| Crystal | Functional | Remark | Result |
|---|---|---|---|
| amorphous Ni76Mo24 | r2SCAN | a learned potential made the glass | ρ 9.537 g/cm³; mean coordination 12.3; mean bond length ⟨d⟩ 2.545 Å; ΔE_f 0.114 eV per atom |
| glassy ZnO-GeO2-WO3-In2O3 (24.7 mol% GeO2, 20.6 mol% WO3 and 3.1 mol% In2O3, balance ZnO) | r2SCAN+rVV10 | a learned potential made the glass | ρ 5.647 g/cm³; Young modulus 62.4 GPa; average cation coordination number 4.53; mean bond length ⟨d⟩ 1.918 Å; ΔE_f -1.84 eV per atom |
| glassy Si0.95Ba0.05O1.95 | r2SCAN+rVV10 | a learned potential made the glass | ρ 2.481 g/cm³; Young modulus 69.8 GPa; average cation coordination number 4.18; mean bond length ⟨d⟩ 1.729 Å; ΔE_f -2.99 eV per atom |
| glassy Hf0.69Si0.31O2 | r2SCAN+rVV10 | a learned potential made the glass | ρ 7.110 g/cm³; Young modulus 116 GPa; average cation coordination number 5.57; mean bond length ⟨d⟩ 1.994 Å; ΔE_f -3.46 eV per atom |
| glassy SiO2-La2O3-GeO2 (25 mol% La2O3 and 10 mol% GeO2, balance SiO2) | r2SCAN+rVV10 | a learned potential made the glass | ρ 4.265 g/cm³; Young modulus 75.9 GPa; average cation coordination number 5.31; mean bond length ⟨d⟩ 2.125 Å; ΔE_f -3.21 eV per atom |
| melt-quenched amorphous B22Co63Zr15 | r2SCAN | a learned potential made the glass | ρ 7.872 g/cm³; mean coordination 11.9; mean bond length ⟨d⟩ 2.499 Å; ΔE_f -0.125 eV per atom |
| melt-quenched amorphous B20Co8Fe72 | r2SCAN | a learned potential made the glass | ρ 7.458 g/cm³; mean coordination 12.4; mean bond length ⟨d⟩ 2.466 Å; ΔE_f 0.00789 eV per atom |
| glassy Ge25Se38Te37 | r2SCAN+rVV10 | a learned potential made the glass | ρ 4.795 g/cm³; Young modulus 16.4 GPa; mean coordination 2.53; mean bond length ⟨d⟩ 2.518 Å; ΔE_f -0.0766 eV per atom |